Si<sub>Ga</sub> in zinc blende GaP (F-43m, No. 216) (1 in 16) was studied in PBE, where its unit cell dimension a equals 5.496 Å, its mean distance between the dopant and its 4 nearest neighbours equals 2.300 Å and its atomic volume change ΔΩ/Ω<sub>0</sub> equals -0.407 %.